First-principles data

formula  symmetry  system  theory  remark  result
ordered In₀.₂₅Al₀.₇₅As  P-43m  Sr_Al defect, alloy with an ordered atomic arrangement  DFT (r2SCAN)  -  nearest-neighbour distance d_NN of Sr (neighbour: As), charge 0 2.86 Å; magnitude of the Sr displacement from its lattice site for defect charge 0 0.48 Å; nearest-neighbour distance d_NN of Sr (neighbour: As), charge -1 2.88 Å; magnitude of the Sr displacement from its lattice site for defect charge -1 0.09 Å
Si₂CN₄  Aea2  Cd_C defect  DD-RSH-CAM  -  (2-/0) transition level above the valence band 4.46 eV; (2-/0) transition level below the conduction band 3.00 eV
Ge4Se3S  P-1  interstitial Pd, an ordered alloy  r2SCAN+rVV10  -  nearest-neighbour distance d_NN of Pd (neighbour: S), charge +2 2.37 Å; nearest-neighbour distance d_NN of Pd (neighbour: S), charge 0 2.31 Å
antipolar orthorhombic (Pbca) ZrO₂ doped with 3.12 cat.% Zn, charge-compensated by oxygen vacancies on 1.56% of the O sites  -  on a (001) polar-phase template at 0% epitaxial strain, in its own energetically favored orientation, one Zr₃₁ZnO₆₃ quasirandom configuration  HSE06 on r2SCAN+rVV10 geometries  not checked against measurements  relative energy (polar Pca2_1 film = 0) -1.4 meV per formula unit
rutile TiO₂  -  F_O–Mg_Ti pair, charge 0, spin 1/2, about C1 symmetry, nucleus: O with 1 Mg at 2.06 Å and 2 Ti at 2.06 to 2.11 Å, with the most spin  r2SCAN on HSE06 geometries  this charge is never the stable one; in a test radical the isotropic part was over 25% off the all-electron value  isotropic ¹⁷O HFCC -95.2 MHz; ¹⁷O anisotropic HFCC A_aniso (A∥ = A_iso + 2A_aniso) -119 MHz
aqueous cleavage of the Si-H bond of SiH-H on an edge of a ten-atom cage cut from silicon and capped with H, as on a (100) face (a cluster model of silicon) by water (helped by H3PO4)  -  adduct-free direct pathway, 1 M etchant, 3 added explicit waters  r2SCAN-D4/SMD//B3LYP-D4  this method missed its lab check  largest free energy barrier at 25 °C measured from the reactants or any preceding minimum 127.2 kJ/mol; common logarithm of the transition-state theory (TST) rate per bond per second in 1 molar etchant at 25 °C -9.5
GeS₂ glass  -  reaction Ge-S + NH3 → Ge-NH2 + H-S of one molecule with one Ge-S bond, one typical bond, r = 2.22 Å, θ(Ge–S–Ge) = 100°, nearest neighbors of attacked Ge: 4 S, of leaving S: 2 Ge  r2SCAN on r2SCAN+rVV10 geometries  barely checked against measurements; a learned potential made the glass; other bonds change too; probably about 0.2 eV too low, to judge by coupled cluster on molecules; the highest of 2 saddles; includes the molecule's move from another atom, where it may react more easily  activation energy relative to the molecule's lowest-energy state next to the bond 1.23 eV
GaInZnO₄  R3m  Al_Zn defect, ordered model, q = +1, n_def = 1×10²⁰ cm⁻³, without phonon-carrier scattering  r2SCAN + T-matrix and Boltzmann transport  this method missed its lab check on dopants that give free carriers; the defect's scattering is probably a little low; the real, disordered material conducts heat much less well  c-axis lattice thermal conductivity κ_L at 300 K 16.2 W m-1 K-1
NaCl-type Al₀.₇₅Sc₀.₂₅N with silicon substituting for 2.08% of the cations and carbon for 2.08% of the anions  -  unstressed, disorder represented by a single Al₃₅Sc₁₂SiCN₄₇ quasirandom cell  DFT-PBEsol  not checked against measurements  a lattice parameter 4.172 Å
hydroxylated m-HfO₂(-111) surface with terminal OH, bridging OH and H₂O coverages of 2.3, 2.3 and 2.3 nm⁻²  -  C atom (in C5H7O2; bonded to 3 H and C; C-C 1.49 Å) of reacted acetylacetone (enol) (split into C5H7O2 (on Hf) and H (on O)), surface coverage 0.76 nm⁻²  r2SCAN on r2SCAN+rVV10 geometries  other products may be lower  net Bader charge of the carbon atom in the ground state -0.01 e; C Bader charge (core-hole state, incl. hole charge) -1.13 e; ΔN_Bader of the adsorbate (core-hole state minus ground state, overestimates charge transfer) 0.11
amorphous indium gallium zinc oxide (In:Ga:Zn = 1:2:1 in atomic ratio) with interstitial hydrogen  -  model 5 (171 atoms/cell)  HSE06 (relaxed in HSE06) + transition-state theory with r2SCAN prefactors  a learned potential made the glass; the activation energy is too high, to judge by measurements; the highest saddle's energy is only estimated  log10 diffusion coefficient (cm²/s) of the defect with charge +1 at T = 100 °C -16.1; log10 diffusion coefficient (cm²/s) of the defect with charge +1 at T = 200 °C -13.0; log10 diffusion coefficient (cm²/s) of the defect with charge +1 at T = 300 °C -11.0; log10 diffusion coefficient (cm²/s) of the defect with charge +1 at T = 400 °C -9.6
wurtzite GaN alloyed with Be and Hf at 4.17% and 4.17% of the cation sites, respectively  -  zero stress, single Ga₄₄Be₂Hf₂N₄₈ SQS, homogeneous polarization switching via the nonpolar h-BN-like phase  r2SCAN+rVV10  -  saddle-point volume per cation site 22.26 Å3; c/a ratio in the transition-state geometry 1.434; computed E_gap (at the transition state) 1.9 eV
RP Sr₄Sn₃O₁₀  -  stress-free P21/c structure, axes of the undistorted Ruddlesden-Popper cell, a ≤ b  DFT-PBEsol  not checked against measurements; the Ruddlesden-Popper cell can't hold tilts that may lower it  average bond angle at anions shared by neighboring octahedra 157.2 deg; largest cell-angle deviation Δθ_max from 90° 0.3 deg
(001)-oriented polar orthorhombic HfO₂ (space group Pca2_1) between short-circuited (110)-oriented tungsten electrodes  -  8 cation planes thick, bcc W strained to fit the film, abrupt single-domain model, polarization counted from cubic fluorite, with 1/2 O added and 1/2 H added for each outermost cation at its top interface, at the bottom electrode  PBEsol on r2SCAN+rVV10 geometries  the same calculation in r2SCAN+rVV10 missed its lab check; includes any change in the interface's bonding  Δφ_Bn on switching P from pointing toward the electrode to pointing away from it -0.50 eV
cubic ZnS (F-43m) with a 3.12% Cl fraction on the S sublattice (8.0×10²⁰ cm⁻³)  -  periodic neutral impurities, r2SCAN lattice of the undoped host, spin-orbit coupling neglected  HSE06 on r2SCAN geometries  this method missed its lab check; the sampled k-points may miss some valleys  increase in the optical gap ΔE_g,opt (undoped host, equal electron density in jellium) 1.065 eV; conductivity effective mass of the undoped host with an equal electron concentration in jellium 0.419 m_e; unscreened plasma energy ħω_p of the undoped host at the same electron density in jellium 1.62 eV
rutile GeO₂  -  N_O defect, M_tot = 0 μ_B at q = +5, M_tot = 1 μ_B at q = +4, metastable state at q = +5  hybrid DFT (HSE06)  it has rearranged away from the named sites; the same atoms are lower as another defect; an unsure charge correction; such values missed their lab check  energy released on relaxing charge state +5 from the equilibrium geometry of charge state +4 to its own 1.55 eV; HR factor, q = +5, starting at the q = +4 geometry 35; energy of the effective phonon mode at charge +5, 1D configuration coordinate for the +5/+4 transition 39 meV; energy released on relaxing charge state +4 from the equilibrium geometry of charge state +5 to its own 1.70 eV; HR factor, q = +4, starting at the q = +5 geometry 37; energy of the effective phonon mode at charge +4, 1D configuration coordinate for the +5/+4 transition 41 meV
a free-standing (001) film of 6 cation layers cut from polar orthorhombic (Pca21) Hf0.5Zr0.5O2  -  polar axis c, Hf and Zr in alternate planes, 1×2 cell, with 2 × (OH⁻ added on the positive face and H⁺ added on the negative face), doped with 1 Ta for Hf and 1 N for O per 53 Å² cell, dopants in the outermost cation layer at the polarization's positive face  r2SCAN+rVV10  not checked against measurements; includes a lasting rearrangement of the host  site-averaged tantalum effective coordination number 5.2; average Ta–ligand distance in the first coordination shell 1.956 Å; average Bader charge on the tantalum atoms 2.89 e; mean number of cations bound to NH2 2; mean bond length of NH2 2.27 Å; mean Bader charge of NH2 -0.61 e
a regular Si-O bond near the interface of SiO2 on the polar faces of Al0.25Ga0.75N  -  1.6 Å into the amorphous SiO2 from interface 1, the metal face, (0001), of Al0.25Ga0.75N against SiO2, total charge 0, reaction: Si-O + H2O → Si-OH + H-O  RPBE  one path at one site in one model; may include a change elsewhere in the stack; not checked against measurements  initial-state energy relative to the isolated neutral site and gas-phase H₂O -0.25 eV; E_TS − E(site⁰) − E(H₂O, gas) 1.60 eV; E_FS relative to neutral site + H₂O(g) -1.44 eV
NH₂NH on Ir(211) in the presence of preadsorbed Cp (1.6 × 10¹⁴ cm⁻²)  -  1.82 nm² of surface per periodic cell  optB88-vdW//rev-vdW-DF2  the same calculation in rev-vdW-DF2 missed its lab check on clean surfaces; the clean surface's cell may differ in width  adsorption energy difference from the bare surface (positive if weaker) 0.23 eV
clean bixbyite In₂O₃(111) surface  -  Cl atom (bonded to 2 In of the surface) of reacted HCl (split into Cl (on In) and H (on O)), surface coverage 0.56 nm⁻²  r2SCAN ΔSCF on r2SCAN+rVV10 geometries  its lab check passed, but had no case like this; other products may be lower  Cl 2p3/2 binding energy (referenced to the vacuum level of the adsorbate-free surface, calibrated to one measured line) 203.55 eV
elementary step CCHCHCHC* → CCHCHCC* + H* on D0₂₃-type ZrAl₃(110) with Al termination  -  -  harmonic transition-state theory on RPBE//rev-vdW-DF2  -  log10 k_f(200 °C) in s⁻¹ 1.9; log10 k_f(300 °C) in s⁻¹ 3.8; log10 k_f(400 °C) in s⁻¹ 5.2; log10 k_b (s⁻¹ per site, unit coverages) at 300 °C 5.2
Si  Fd-3m  substitutional O on the Si site at the Lomer dislocation core, Burgers vector 1/2⟨110⟩, line along ⟨110⟩, glide plane (001), core structure: 5/7 ring, one defect per 15.4 Å of line  DFT (r2SCAN)  not checked against measurements; the crystal between the cell's cores is strongly sheared  bulk defect level (0/-1) above E_v 0.55 eV
C diffusion along the (10-13)[1-210] symmetric tilt grain boundary in hcp Ru  -  -  DFT-PBEsol  the same calculation in r2SCAN missed its lab check  ΔE_sub of C relative to the most stable C state there 2.84 eV; interstitial carbon energy relative to the most stable carbon state there 0.00 eV
Si–Si bond-breaking reaction of OH⁻ with SiF₃-SiF₃, a cluster model for silicon, in water  -  associative attack at 1 molar etchant, with 3 more water molecules included explicitly  ωB97M-V/C-PCM//B3LYP-D4  this method missed its lab check  complexation free energy at 25 °C (reactant complex minus separated reactants) 45.7 kJ/mol; ΔG_TS1 referenced to the separate reactants (Si–O bond making and H transfer, T = 25 °C) 44.4 kJ/mol; Gibbs free energy at 25 °C of adduct intermediate Int1 referenced to the infinitely separated reactants -121.7 kJ/mol; G(TS2) − G(separated reactants) for the Si–Si bond-breaking step at 25 °C -91.7 kJ/mol; free energy of intermediate 2, with the bond cleaved and a new group on the centre, relative to the isolated reactants at 25 °C -98.4 kJ/mol; Gibbs free energy of intermediate 3 (bond cleaved, new group on the central atom) relative to the separated reactants at 25 °C -101.1 kJ/mol
amorphous 3:2:1 indium-gallium-zinc oxide  -  In atom (bonded to 5 O; 2.99 Å from the defect) at interstitial H (charge +1; as a hydroxyl; nearest metals Ga at 2.2 Å, Ga at 2.4 Å, Zn at 2.5 Å, In at 3.0 Å and In at 3.0 Å)  DFT (r2SCAN)  not checked against measurements; a learned potential made the glass; without the cell's charged background, about 0.2 eV higher per unit of positive charge; with the core hole its sign may differ  In 1s XPS binding energy shift (initial-state approximation) referenced to the mean of all In sites in the defect-free film 0.77 eV; In 1s BE shift (initial state only, same atom, defective minus pristine) 0.36 eV
bare Co(0001) slab  -  O atom (in C11H10Co2O5; bonded to C, and to Co of the surface; one of 3 alike) of the adsorbed product of the step CCTBA → CO* + C11H10Co2O5* (CCTBA dissociates at its Co-C bond), surface coverage 1.19 nm⁻²  RPBE ΔSCF on r2SCAN+rVV10 geometries  not checked against measurements; the product may have lower forms  ΔE_B(O 1s) + Φ(adsorbate-free surface), relative to gaseous Co2(CO)6(HC≡CtBu), O bonded to C -3.50 eV
polar Pca2₁ ZrO₂ containing La on 6.25% of cation sites together with compensating O-site vacancies on 1.56% of O sites  -  Zr₃₀La₂O₆₃ SQS (one configuration), (111) film strained biaxially by +2%, collective polarization reversal, o-t-o path  r2SCAN+rVV10  this method missed its lab check; the tetragonal structure is distorted; real films switch at far lower fields  homogeneous-switching coercive field from the path's steepest slope, forward 14.3 MV/cm; backward intrinsic coercive field (maximum-slope estimate from the switching path) 4.4 MV/cm
diamond-cubic Ge  Fd-3m  P on Ge's site next to a vacancy of Ge, net spin 0 μB at charge -1 and 1 μB at charge -2  hybrid DFT (HSE06)  the spin is unsure; depends on the cell's size  ΔQ (-1/-2) 2.73 amu^½ Å; largest atom displacement on changing charge state, -1/-2 0.12 Å
F-adsorbed Au(111) (θ = 4.6 F/nm², initially adsorbate-free surface)  -  reaction HF(g) → F(surface) + 1/2 H2(g), simulation cell with a 0.87 nm² cross-section parallel to the surface  rev-vdW-DF2//r2SCAN+rVV10  r2SCAN+rVV10 missed its lab check  average reaction energy from zero to this coverage 1.04 eV
adatom of nitrogen on the PtSi(011) surface terminated by silicon atoms  -  axes b < a < c, 1.3 N atoms/nm², most stable site  rev-vdW-DF2  metastable, as a structure with a displaced host atom lies lower  smallest of the three nitrogen vibration frequencies in the rigid-lattice approximation 361 cm-1; vibrational wavenumber of N in the frozen host (intermediate mode of three) 427 cm-1; ν_max(N) (highest of 3 modes, fixed host) 634 cm-1
GeSe₂ glass  -  reaction Ge-Se + H2O → Ge-OH + H-Se of one molecule with one Ge-Se bond, one site chosen for a low-lying TS, d(Ge–Se) = 2.34 Å, ∠Ge–Se–Ge = 103°, 4 Se on the attacked Ge, 2 Ge on the leaving Se  r2SCAN on r2SCAN+rVV10 geometries  barely checked against measurements; a learned potential made the glass; probably about 0.2 eV too low, to judge by coupled cluster on molecules; the highest of 2 saddles  energy of the transition state with respect to the separated reactants (free molecule and glass) 0.53 eV; activation energy relative to the molecule's lowest-energy state next to the bond 0.33 eV
TiSi2  Cmcm  dissolved Os, rich limits set by the pure elements or spontaneous vacancies, ignoring other compounds  RPBE on r2SCAN geometries  not checked against measurements  activation energy for interstitial diffusion at equilibrium under Ti-rich conditions, referenced to the most stable site 4.82 eV; activation energy for interstitial diffusion at equilibrium under Si-rich conditions, referenced to the most stable site 4.14 eV